At the PBEsol level, Fe substituting for Ti in pyrophanite (MnTiO3) [R-3] (1 in 8) shows an a-axis lattice constant of 5.060 angstrom, a length of lattice vector c of 14.02 angstrom, a ⟨dNN⟩ (dopant site, 6-fold coordination) of 2.074 angstrom and a volumetric strain based on volume per atom of -1.148 %.